crystal; space group; case; theory; E_f [eV/atom]; experimental value
rhombohedral P₃RbZn₄; R3̄m; -; r²SCAN; -0.40; -
monoclinic Co₂Nb₄PdSe₁₂; C2/m; -; r2SCAN+rVV10; -0.79; -
triclinic C₁₆Nb₈SbTa₇; P1̄; non-spin-polarized; r²SCAN; -0.47; -
cubic O₁₀P₄; I4̄3m; non-spin-polarized; r²SCAN; -2.08; O10P4 (amorphous): formation enthalpy -2.25 eV/atom (298 K)